First-principles data

gas-phase oxidative addition of HI to Co(CH2CHCH2)(CO)2 to form CoH(CH2CHCH2)I(CO)2 by transition-state theory with Eckart tunneling on ωB97M-V//ωB97X-D3(BJ) (remark: this method missed its lab check on rates; overstated, as the saddle lies below the reactants; may be far slower at low pressure) => log10 of the reaction probability per collision (100 °C, high-pressure limit) -3.8, log10 of the reaction probability per collision (200 °C, high-pressure limit) -3.9, log10 of the reaction probability per collision (300 °C, high-pressure limit) -4.0, log10 of the reaction probability per collision (400 °C, high-pressure limit) -4.1
abstraction MoCl4(g) + GeH3(g) → MoCl3(g) + GeH3Cl(g) by transition-state theory with Eckart tunneling on ωB97M-V//ωB97X-D3(BJ) (remark: not checked against measurements; overstated, as the saddle lies below the reactants) => log10 of the reaction probability per collision (100 °C, high-pressure limit) -0.8, log10 of the reaction probability per collision (200 °C, high-pressure limit) -1.6, log10 of the reaction probability per collision (300 °C, high-pressure limit) -2.1, log10 of the reaction probability per collision (400 °C, high-pressure limit) -2.4
the gas-phase protolysis MoCl4 + PH3 → Mo(PH2)Cl3 + HCl by transition-state theory with Eckart tunneling on ωB97M-V//ωB97X-D3(BJ) (remark: this method missed its lab check on rates) => log10 of the reaction probability per collision (100 °C, high-pressure limit) -17.0, log10 of the reaction probability per collision (200 °C, high-pressure limit) -14.3, log10 of the reaction probability per collision (300 °C, high-pressure limit) -12.4, log10 of the reaction probability per collision (400 °C, high-pressure limit) -11.0
the gas-phase reaction MoO2Br2 + SiCl(OSiH3)3 → MoO2BrCl + SiBr(OSiH3)3, second reactant: a molecular model of a chloride; surface modeled: silica by transition-state theory with Eckart tunneling on ωB97M-V//ωB97X-D3(BJ) (remark: not checked against measurements) => log10 of the reaction probability per collision (100 °C, high-pressure limit) -23.5, log10 of the reaction probability per collision (200 °C, high-pressure limit) -20.1, log10 of the reaction probability per collision (300 °C, high-pressure limit) -17.9, log10 of the reaction probability per collision (400 °C, high-pressure limit) -16.3
bimolecular gas-phase addition step BCl3 + CrO2Cl2 → CrO(BCl2O)Cl3 by transition-state theory with Eckart tunneling on ωB97M-V//ωB97X-D3(BJ) (remark: not checked against measurements; part of the path wasn't followed, so the barrier may be higher; may be far slower at low pressure) => log10 of the reaction probability per collision (100 °C, high-pressure limit) -15.4, log10 of the reaction probability per collision (200 °C, high-pressure limit) -13.4, log10 of the reaction probability per collision (300 °C, high-pressure limit) -12.1, log10 of the reaction probability per collision (400 °C, high-pressure limit) -11.1
gas-phase reaction RuOF4 + HBr → RuOBrF3 + HF by transition-state theory with Eckart tunneling on ωB97M-V//ωB97X-D3(BJ) (remark: this method missed its lab check on rates; part of the path wasn't followed, so the barrier may be higher) => log10 of the reaction probability per collision (100 °C, high-pressure limit) -9.9, log10 of the reaction probability per collision (200 °C, high-pressure limit) -8.6, log10 of the reaction probability per collision (300 °C, high-pressure limit) -7.7, log10 of the reaction probability per collision (400 °C, high-pressure limit) -7.1
protonolysis reaction WCl5 + CH3C(O)OH → W(CH3C(O)O)Cl4 + HCl in the gas phase by transition-state theory with Eckart tunneling on ωB97M-V//ωB97X-D3(BJ) (remark: this method missed its lab check on rates; part of the path wasn't followed, so the barrier may be higher; overstated, as the saddle lies below the reactants; strong spin-orbit coupling is left out) => log10 of the reaction probability per collision (100 °C, high-pressure limit) -3.6, log10 of the reaction probability per collision (200 °C, high-pressure limit) -3.8, log10 of the reaction probability per collision (300 °C, high-pressure limit) -3.9, log10 of the reaction probability per collision (400 °C, high-pressure limit) -4.0
gas-phase protolysis MgCp2 + HI → MgCpI + CpH by transition-state theory with Eckart tunneling on ωB97M-V//ωB97X-D3(BJ) (remark: this method missed its lab check on rates) => log10 of the reaction probability per collision (100 °C, high-pressure limit) -8.6, log10 of the reaction probability per collision (200 °C, high-pressure limit) -7.5, log10 of the reaction probability per collision (300 °C, high-pressure limit) -6.7, log10 of the reaction probability per collision (400 °C, high-pressure limit) -6.2
gas-phase abstraction Rh(EtCp)(cod) + OH → Rh(cyclo[C(CH2CH2)CHCHCHCH])(cod) + H2O, cod: 1,5-cyclooctadiene by transition-state theory with Eckart tunneling on ωB97M-V//ωB97X-D3(BJ) (remark: not checked against measurements) => log10 of the reaction probability per collision (100 °C, high-pressure limit) -3.8, log10 of the reaction probability per collision (200 °C, high-pressure limit) -3.7, log10 of the reaction probability per collision (300 °C, high-pressure limit) -3.7, log10 of the reaction probability per collision (400 °C, high-pressure limit) -3.6